formula; system; theory; remark; E(-2/-3) − Ev, 1L-WS2 [eV]
(V_S + H) near the interface of monolayer WS2 with an overlying amorphous HfO2 film; defect depth 1.5 Å from interface 1, host monolayer WS2; TASK; "one site in one model; one charge is only metastable; the same calculation in HSE06 missed its lab check"; 2.92